r²SCAN run on Cs1 Li1 S1 in P4/nmm, tetragonal (remark: doubtful) finished: directional harmonic mean hole mass ⟨1/mh*⟩⁻¹ = 1.320 m_0
r2SCAN+D3(BJ)-ATM run on Mg1 S3 Si1 in R-3, rhombohedral finished: directional harmonic mean hole mass ⟨1/mh*⟩⁻¹ = 0.700 m_0
HSE run on O5 S3 Sc4 in Cm, monoclinic (remark: doubtful) finished: directional harmonic mean hole mass ⟨1/mh*⟩⁻¹ = 0.889 m_0
r2SCAN+SOC run on Fr2 H4 Zn1 in I4/mmm, tetragonal finished: directional harmonic mean hole mass ⟨1/mh*⟩⁻¹ = 1.189 m_0
SOGGA11 run on Pb2SrS3 in Immm finished: directional harmonic mean hole mass ⟨1/mh*⟩⁻¹ = 0.260 m_0, Hill shear modulus = 27.99 GPa, VRH Young's modulus = 70.93 GPa, ν (Hill average) = 0.267, vL (polycrystal) = 3.773 km s⁻¹
DFT-LDA run on Ag1 S8 Sc5 in F-43m, cubic finished: directional harmonic mean hole mass ⟨1/mh*⟩⁻¹ = 0.791 m_0
r²SCAN run on Cd1 F6 He2 Ti1 in Fm-3m, cubic (remark: doubtful) finished: directional harmonic mean hole mass ⟨1/mh*⟩⁻¹ = 1.084 m_0
r²SCAN run on Li1 O6 Sc2 Ta1 in R3, rhombohedral (remark: doubtful) finished: directional harmonic mean hole mass ⟨1/mh*⟩⁻¹ = 3.379 m_0
TASK run on RbCsPdC2 in P3m1 (remark: doubtful) finished: directional harmonic mean hole mass ⟨1/mh*⟩⁻¹ = 0.770 m_0
WC run on As1 Ca1 Li1 in P-6m2, hexagonal (remark: doubtful: the gap is so narrow that the bands may be inverted) finished: directional harmonic mean hole mass ⟨1/mh*⟩⁻¹ = 0.722 m_0
r2SCAN+D3(BJ) run on Hf1 I8 Zr3 in R3m, rhombohedral finished: directional harmonic mean hole mass ⟨1/mh*⟩⁻¹ = 0.539 m_0
GGA-PBEsol run on Ge1 Li2 Se4 Th1 in P2/m, monoclinic finished: directional harmonic mean hole mass ⟨1/mh*⟩⁻¹ = 0.307 m_0, Hill shear modulus = 23.69 GPa, VRH Young's modulus = 60.10 GPa, ν (Hill average) = 0.269, vL (polycrystal) = 3.591 km s⁻¹
GGA-PBEsol run on Ca2BiNbO6 in C2/m finished: directional harmonic mean hole mass ⟨1/mh*⟩⁻¹ = 0.527 m_0, Hill shear modulus = 54.94 GPa, VRH Young's modulus = 145.7 GPa, ν (Hill average) = 0.326, vL (polycrystal) = 6.074 km s⁻¹
r2SCAN+D3(BJ) run on B2 Ba1 O6 Sr1 Zn1 in Cm, monoclinic finished: directional harmonic mean hole mass ⟨1/mh*⟩⁻¹ = 1.267 m_0
GGA-PBEsol run on As1 Ba2 Li2 P1 in P-6m2, hexagonal finished: directional harmonic mean hole mass ⟨1/mh*⟩⁻¹ = 0.218 m_0, Hill shear modulus = 29.96 GPa, VRH Young's modulus = 72.28 GPa, c11 = 85.12 GPa, c12 = 18.50 GPa
GGA-PBEsol run on Cd4Zn2Se5Te in Cm finished: directional harmonic mean hole mass ⟨1/mh*⟩⁻¹ = 0.180 m_0, Hill shear modulus = 17.83 GPa, VRH Young's modulus = 48.12 GPa, ν (Hill average) = 0.349, vL (polycrystal) = 3.694 km s⁻¹, transverse sound velocity vt of the polycrystalline aggregate = 1.778 km s⁻¹
TM run on As1 In3 P2 in P6_3mc, hexagonal finished: directional harmonic mean hole mass ⟨1/mh*⟩⁻¹ = 0.121 m_0
TASK run on Au1 Ga1 Ti1 in F-43m, cubic finished: directional harmonic mean hole mass ⟨1/mh*⟩⁻¹ = 0.811 m_0
GFN1-xTB (tight binding) run on Mo3 S4 Se1 Te1 in Cm, monoclinic (remark: doubtful: it relaxed to a cell whose proportions differ from the given one's by over 8%) finished: directional harmonic mean hole mass ⟨1/mh*⟩⁻¹ = 1.134 m_0, Hill shear modulus = 41.57 GPa, VRH Young's modulus = 102.3 GPa, ν (Hill average) = 0.231
WC run on Ge1 Hg1 Li2 S2 Te2 in Fmm2, orthorhombic (remark: doubtful: the gap is so narrow that the bands may be inverted) finished: directional harmonic mean hole mass ⟨1/mh*⟩⁻¹ = 0.665 m_0
GGA-PBEsol run on Ag2 Al2 S3 Se1 in C2, monoclinic finished: directional harmonic mean hole mass ⟨1/mh*⟩⁻¹ = 0.556 m_0, Hill shear modulus = 19.87 GPa, VRH Young's modulus = 54.48 GPa, largest normal-mode wavenumber at the simulation cell's Brillouin-zone center = 430.9 cm⁻¹, AgAlSe2–AgAlS2 mixing energy (I-42d endmembers as reference) = 3.237 meV/atom, ν (Hill average) = 0.371
GGA-PBEsol run on Al4BAs3Sb2 in Cm (remark: doubtful) finished: directional harmonic mean hole mass ⟨1/mh*⟩⁻¹ = 0.218 m_0
mTASK run on Cs2AlBr5 in P4/mmm (remark: doubtful) finished: directional harmonic mean hole mass ⟨1/mh*⟩⁻¹ = 1.810 m_0
DFT-LDA run on Cd1 Mg4 Se5 in R3m, rhombohedral finished: directional harmonic mean hole mass ⟨1/mh*⟩⁻¹ = 0.401 m_0
GGA-PBEsol run on TlInCl3 in R3 finished: directional harmonic mean hole mass ⟨1/mh*⟩⁻¹ = 1.104 m_0, Hill shear modulus = 4.42 GPa, VRH Young's modulus = 12.27 GPa, c11 = 28.77 GPa, c12 = 21.20 GPa
r²SCAN run on Cs2 O8 Pb1 S2 in R-3m, rhombohedral finished: directional harmonic mean hole mass ⟨1/mh*⟩⁻¹ = 2.859 m_0, largest normal-mode wavenumber at the simulation cell's Brillouin-zone center = 1158 cm⁻¹
r2SCAN+D3(BJ) run on Br1 I1 O2 Y2 in P4mm, tetragonal finished: directional harmonic mean hole mass ⟨1/mh*⟩⁻¹ = 0.729 m_0
r2SCAN+rVV10 run on Al4 Ca1 O8 Sr1 in Pm, monoclinic (remark: doubtful) finished: directional harmonic mean hole mass ⟨1/mh*⟩⁻¹ = 1.049 m_0
BEEF-vdW run on YSc6GaN8 in Cmmm finished: directional harmonic mean hole mass ⟨1/mh*⟩⁻¹ = 0.365 m_0
r2SCAN+rVV10 run on Ge1 O4 Pb1 in I4_1md, tetragonal finished: directional harmonic mean hole mass ⟨1/mh*⟩⁻¹ = 1.493 m_0
r²SCAN run on K4Se3S in P3m1 finished: directional harmonic mean hole mass ⟨1/mh*⟩⁻¹ = 1.010 m_0, largest normal-mode wavenumber at the simulation cell's Brillouin-zone center = 356.5 cm⁻¹, KS–KSe mixing energy (P63/mmc endmembers as reference) = 5.020 meV/atom
r²SCAN run on Ga1 In5 P6 in P31m, trigonal finished: directional harmonic mean hole mass ⟨1/mh*⟩⁻¹ = 0.220 m_0